DFT results

## Si<sub>3</sub>Ge in Cc, monoclinic, (010) surface plane, 6.7-Å-thick slab passivated with hydrogen
PBEsol results
excess energy per unit surface area vs. the bulk and free H<sub>2</sub> molecules: 0.182 J m-2

## wurtzite SiGe in P6<sub>3</sub>mc, hexagonal, (10-10) surface plane, 6.8-Å-thick slab passivated with hydrogen
PBEsol results
excess energy per unit surface area vs. the bulk and free H<sub>2</sub> molecules: 0.252 J m-2

## SiSn in Imm2, orthorhombic, (010) surface plane, 7.4-Å-thick slab passivated with hydrogen
PBE results
excess energy per unit surface area vs. the bulk and free H<sub>2</sub> molecules: 0.224 J m-2

## SnGeSi<sub>4</sub> in Imm2, orthorhombic, (010) surface plane, 18.0-Å-thick slab passivated with hydrogen
PBEsol results
excess energy per unit surface area vs. the bulk and free H<sub>2</sub> molecules: 0.190 J m-2